When a neutral native Ba interstitial in Ba2Ga3Al (Fmmm) (cell size N_atoms = 24) is calculated with HSE, the electronic DOS in a window of about ±0.4 eV centered on the Fermi energy is 0.404 states/eV per atom.